Calculated properties

Formula	Theory	Remark	Relative energy of substitutional Mo, referenced to the most stable Mo state there [eV]	Energy of the Mo_Ru–v_Ru pair above the most favourable Mo configuration there [eV]	E(Mo interstitial or interstitialcy) − E(most stable Mo state there) [eV]
Mo diffusion along the (21-31) twin boundary in hcp Ru	RPBE	the same calculation in r2SCAN missed its lab check	0.00	1.24	1.55